DFT results

| Compound | Space group | System | Theory | Remark | Formation energy [eV per atom] |
|---|---|---|---|---|---|
| Nb2VCr2N5 | No. 2 | ordered P-1 structure | DFT-PBEsol | doubtful | -0.89 |
| Hg2PbTe3 | No. 164 | - | BLYP | - | -0.29 |